HSE run on Si (elemental silicon), Co_Si, charge -1, spin 1, about Cs symmetry finished: spin population summed over all Co atoms = 2.05 electrons, spin population summed over all Si atoms = -0.05 electrons